crystal  space group  system  theory  conduction band minimum below the vacuum level [eV]  experimental value
(10-10) wurtzite CdTe surface  -  8.1 Å film  PBE+D3  3.90  CdTe (zinc blende, F-43m): electron affinity 4.28 eV (300 K)
(0001) alpha-Ga2O3 surface  No. 167  4.5 Å film  DFT-PBEsol  3.81  Ga2O3 (C2/m): electron affinity 4 eV (approximate)